[ADP (force field)] TaCu (Pm-3m), started as P4/mmm: cell volume per atom = 16 Å3/atom
[rev-vdW-DF2] ordered HgSe0.5Te0.5 (P3m1, trigonal), [11-20] axis strained uniaxially by +3% (remark: without LO-TO splitting): highest-frequency Γ mode without LO–TO splitting = 152 cm^-1
[MACE-MPA-0 (machine-learned potential)] Mg2InGaAl2O8 (Pm, monoclinic) (remark: without LO-TO splitting): highest-frequency Γ mode without LO–TO splitting = 661 cm^-1
[DFT-PBE] HfZrN2 (Pmmn) (remark: doubtful): D(E_F) = 0.301 states/eV per atom
[DFT-HSE06] Cs2HfTiBr6 (P-3m1): net magnetic moment μ = 0.2 Bohr magnetons per atom
[HSE06@PBE] Sn2Si4As3P3, ultrathin sheet: computed energy band gap = 2.2 eV
[DFT-PBEsol] B2 MgAg (Pm-3m, cubic), P = 8 GPa: density of electronic states g(E) within roughly 0.2 eV on either side of the Fermi level = 0.263 states/eV per atom, Fermi-surface average of v_F = 12.92 10⁵ m/s, Drude plasma energy ħω_p averaged over directions = 8.748 eV, ⟨ρλ⟩ (orientational average) = 8.785 10⁻¹⁶ Ω m²
[rSCAN] Cr3Hf2ZrN6 (Amm2, orthorhombic), P = 12 GPa: density of electronic states g(E) within roughly 0.4 eV on either side of the Fermi level = 0.266 states/eV per atom, near-E_F spin polarization = 3.78 %, highest spin magnetic moment among all atomic sites = 2.748 μB